Calculations on an O atom (bonded to 1 In, 1 Ga and 1 Zn; to 2 In, 1 Ga and 1 Zn without the defect; 3.99 Å from the defect) at interstitial H (charge -1; as a hydroxyl; nearest metals Zn at 2.3 Å, Zn at 2.5 Å, In at 2.6 Å, In at 2.6 Å and Ga at 3.0 Å) in amorphous phase of InGaZnO₄ (3 K/ps quench) with LAK on r2SCAN geometries (remark: such values missed their lab check; a learned potential made the glass; it may ionize in a larger cell; metals trap two of the electrons, and in HSE06 such forms are almost never as stable as charge +1) yield a ¹⁷O quadrupolar coupling constant C_Q of 5.21 MHz.

With HSE06 on r2SCAN geometries, we obtain for an H on metal at an O vacancy holding one H (charge -1; with two electrons trapped on metals) in amorphous In-Ga-Zn-O (In:Ga:Zn = 2:1:1) (remark: such values missed their lab check, which had only other elements; a learned potential made the glass; most sites may ionize in a larger cell; some sites aren't minima in HSE06; some sites include a lasting rearrangement of the glass; most sites are probably less stable than at charge +1) an avg. absolute ²H QCC (C_Q, 17 sites) of 0.061 MHz, a min abs(C_Q) for ²H over 17 sites of 0.032 MHz, a largest absolute ²H quadrupole coupling constant C_Q among 17 sites of 0.096 MHz, a ²H NQCC (C_Q) magnitude scatter (1σ, N = 17 sites) of 0.019 MHz, a size of the quadrupole coupling C_Q of ²H (mean over the 4 sites where it's bonded to 1 In and 1 Ga) of 0.065 MHz and a size of the quadrupole coupling C_Q of ²H (mean over the 5 sites where it's bonded to 1 In and 1 Zn) of 0.062 MHz.

Calculations on a Na dopant on a Ta site in ferroelectric lithium metatantalate with DFT-HSE06 (remark: this charge state isn't settled) yield a d_min(Na–O), q = -2 of 2.17 angstrom, a Na off-site displacement, q = -2 of 0.12 angstrom, a d_min(Na–O), q = -4 of 2.18 angstrom and a Na off-site displacement, q = -4 of 0.13 angstrom.

Calculations on gaseous CoO2 (name: cobalt dioxide) with r2SCAN-D4//ωB97X-D3(BJ) (remark: not checked against measurements; a ground state's spin is unsure) yield a vertical ionization potential of 10.44 eV, a vertical EA of 3.00 eV and an electron affinity (adiabatic) of 3.13 eV.

Calculations on the band of the C-H stretch of CH2 bonded to C and N (the lower in wavenumber of 2 such; one mode per cell) at the reacting site after the step O-H* + O-Hf(NEtMe)3* → (O)2Hf(NEtMe)2* + HNEtMe (earlier: Hf(NEtMe)4 binds at O-H and loses NEtMe as HNEtMe) on amorphous SiO2 with 4.1 OH per nm² (1.5 nm² cell) with r2SCAN+rVV10 (remark: not checked against measurements; one small patch, and a learned potential made the glass; the product may have lower forms) yield an IR intensity per cell with the field normal to the surface of 41 km/mol.

Calculations on the reaction SiCl4(g) → SiCl3* + Cl* (dissociative adsorption) at the two atoms of one dimer (bare Si and bare Si) on (2×1)-reconstructed Si(001) slab with the remaining surface sites capped by Cl atoms (2.36 nm² cell) with transition-state theory on HSE06-D3(BJ)//r2SCAN+rVV10 with a ωB97M-V cluster correction (remark: r2SCAN+rVV10 missed its lab check on barriers) yield a log10 of the gas-surface reaction rate per available site (s⁻¹) at a reactant partial pressure of 1 Torr and 400 °C of 0.1, a log10 of the gas-surface reaction rate per available site (s⁻¹) at a reactant partial pressure of 1 Torr and 600 °C of 0.4, a log10 of the gas-surface reaction rate per available site (s⁻¹) at a reactant partial pressure of 1 Torr and 800 °C of 0.7, a log10 of the gas-surface reaction rate per available site (s⁻¹) at a reactant partial pressure of 1 Torr and 1000 °C of 0.9, a log10 surface reaction rate constant (s⁻¹, from the adsorbed state, 400 °C) of 6.7 and a log10 surface reaction rate constant (s⁻¹, from the adsorbed state, 600 °C) of 7.9.

Calculations on a C atom (in C6H5S; bonded to H and 2 C) of reacted PhSH (split into C6H5S (on Co) and H (on Co)) on clean (0001) surface of cobalt (coverage 1.19 per nm²) with r2SCAN on r2SCAN+rVV10 geometries (remark: other products may be lower) yield a ground-state partial charge on C from Bader analysis of -0.21 e, a Bader charge of C with the core hole (hole charge included) of -1.24 e and a Bader electrons gained by the adsorbate upon core-hole creation (overestimates the charge transfer) of 0.83.

With r2SCAN+rVV10, we obtain for the 8-formula-unit SrTiO₃ perovskite supercell with 2 La substituted for Sr and 2 Al for Ti (one quasi-random cell, stress-free) (remark: not checked against measurements) a relative energy ΔE referenced to 0.75 perovskite SrTiO₃ and 0.25 perovskite LaAlO₃ of 40.6 meV per formula unit.

With rev-vdW-DF2, we obtain for adsorbed CH on Mo(110) with preadsorbed O at 6.2 atoms/nm² (1.12 nm² cell) a net QTAIM charge on the adsorbate of -0.92 e, a work function shift upon adsorption of 0.02 eV and a highest harmonic wavenumber of the adsorbate of 2957 cm-1.

With a collision-limit estimate on ωB97M-V//PBE0-D3(BJ), we obtain for the gas-phase reaction [Ge(OtBu)2]2 → 2 Ge(OtBu)2 (remark: not checked against measurements) a log10(k∞,max/s⁻¹) at 200 °C of 9.0, a log10(k∞,max/s⁻¹) at 300 °C of 11.1 and a log10(k∞,max/s⁻¹) at 400 °C of 12.5.

Calculations on the gas-phase dissociative ionization e⁻ + C5F12 → n-C4F9⁺ + CF3 + 2 e⁻ (parent molecule: perfluoropentane) with B2GP-PLYP-D3(BJ)//ωB97X-D3(BJ) (remark: this method's mean absolute error is over its lab check's limit) yield a thermochemical threshold at 0 K of 12.74 eV.

Calculations on the production of OH⁻ plus CrO₂(OH) by dissociative attachment of a free electron to vapor-phase CrO₂(OH)₂ with PBE0-D3(BJ)//ωB97X-D3(BJ) (remark: not checked against measurements; the double hybrid and the other functionals disagree) yield a thermochemical threshold at 0 K of 1.71 eV.